DFT results

monoclinic Na5InS4 (No. 11), +1.5% biaxial strain in the (010) plane
functional: WC
computed bandgap energy: 2.06 eV

monoclinic ordered Hf0.5Zr0.5S2 (No. 7)
functional: PBE0@PBE
computed bandgap energy: 2.25 eV

monoclinic Ta2TiC3 (No. 12), -3% uniaxial strain along [100]
functional: PBEsol
computed bandgap energy: 0.00 eV

trigonal ordered CdSe0.5Te0.5 (No. 156), -1% uniaxial strain along [1-100]
functional: HSE06
computed bandgap energy: 0.76 eV